3C-SiC, Ta dopant on a C site, charge +3, Ta relaxed off the site, like an interstitial beside a vacancy, no free-carrier scattering, 1e20 defects/cm³; HSE06 (partly with r2SCAN force constants) + T-matrix and Boltzmann transport (remark: the same calculation in r2SCAN missed its lab check on dopants that give free carriers; the defect's scattering is probably a little low; may not be converged in the phonon mesh); lattice thermal conductivity at 300 K (free paths limited by boundaries to 20 nm): 23.3 W/(m K); lattice thermal conductivity at 300 K (free paths limited by boundaries to 100 nm): 39.8 W/(m K); lattice thermal conductivity at 300 K (free paths limited by boundaries to 1000 nm): 54.0 W/(m K)